Calculated properties

At the phonons alone in r2SCAN, at 300 K level, ZrTaC₂ in R-3m shows an electron mean free path λ at 300 K (r2SCAN) of 6.3 nm.
According to phonons alone in r2SCAN, at 300 K, La₅Au₂ in C2/c has an electron mean free path λ at 300 K (r2SCAN) of 1.3 nm.